DFT results

DFT-PBE gives the gallium aluminum arsenide Ga3AlAs4 in Amm2 (P = 4 GPa) a hole mass (harmonic mean over directions) of 0.123 m_e. DFT (r2SCAN) gives intermetallic CoNi3 in Cmmm ((001) in-plane biaxial strain of +2%, no out-of-plane cell relaxation) a magnetic moment of 1.02 μB per atom. Experimentally, unstrained CoNi3 (Fm-3m) has a saturation moment per atom of 0.9 μB (extrapolated to 0 K and infinite field, magnetic induction).